HfFeAs in P-62m was studied in r2SCAN meta-GGA (remark: not the ground state; doubtful), where its Voigt–Reuss–Hill shear modulus equals 88.28 GPa, its aggregate Young's modulus Y (VRH) equals 225.2 GPa, its C11 equals 256.5 GPa, its C12 equals 100.4 GPa, its C13 equals 131.3 GPa and its C33 equals 267.5 GPa. Ag2ScTlS4 in I-4 was studied in PET-OMat-S (machine-learned potential), where its Voigt–Reuss–Hill shear modulus equals 9.54 GPa, its aggregate Young's modulus Y (VRH) equals 26.92 GPa, its C11 equals 57.59 GPa, its C12 equals 47.76 GPa, its C13 equals 47.37 GPa and its C33 equals 57.71 GPa.